[DD-PBE0 on HSE06 geometries] wurtzite GaN, antimony incorporated on the nitrogen sublattice, charge +1, spin 1/2, about C1 symmetry, nucleus: Ga with 3 N at 1.91 to 1.94 Å and 1 Sb at 2.42 Å, 2.42 Å from the atom with the most spin (remark: the isotropic part lacks core polarization): isotropic ⁶⁹Ga hyperfine coupling a = -33.1 MHz, axial ⁶⁹Ga hyperfine coupling b (A∥ = a + 2b) = 11.4 MHz